First-principles data

oxygen vacancy near the a-HfO₂/a-SiO₂ interface (model 2), 5.4 Å into the amorphous HfO2 from interface 1, total charge 0, reaction: among the atoms of the O vacancy + H2, a step that breaks Hf-H, Hf-H, Hf-H and Hf-O and forms Hf-H, Hf-H, Hf-O, Hf-H and Hf-O; r2SCAN+rVV10 (remark: one path at one site in one model; not checked against measurements); energy of the initial state relative to the neutral site alone and H2 in the gas: -1.67 eV; energy of the final state relative to the neutral site alone and H2 in the gas: -1.70 eV
gaseous RhCp(C2H4)2, name: (cyclopentadienyl)bis(ethylene)rhodium; binary-encounter-Bethe (BEB) theory on G0W0 levels//ωB97X-D3(BJ) (remark: not checked against measurements); total electron-impact ionization cross section at 8 eV: 0.157 Å²; total electron-impact ionization cross section at 10 eV: 1.38 Å²; total electron-impact ionization cross section at 12 eV: 3.35 Å²; total electron-impact ionization cross section at 15 eV: 7.06 Å²; total electron-impact ionization cross section at 20 eV: 13.8 Å²; total electron-impact ionization cross section at 30 eV: 23.3 Å²
slab of Si(111) whose top-layer atoms are each capped with one H, etch step (*Si)3Si• + IF5(g) → (*Si)3SiF + IF4(g) (the dangling bond taking F from IF5), simulation box with 1.15 nm² in-plane area; r2SCAN+rVV10 (remark: not checked against measurements); adsorption energy before reaction (negative if bound): -0.36 eV; reaction energy (from the separated reactants to the separated products): -1.70 eV
p(2×2)-O on Ru(0001) at a quarter monolayer in hcp hollows, band of the antisymmetric C-H stretch of CH3 bonded to N (the higher in wavenumber of 2 such; one mode per cell) at the reacting site after the step SiMe3(NMe2) → SiMe3* + NMe2*, computational cell 1.0 nm² in area; rev-vdW-DF2 (remark: such values missed their lab check in r2SCAN+rVV10; the product may have lower forms); harmonic wavenumber: 3009 cm-1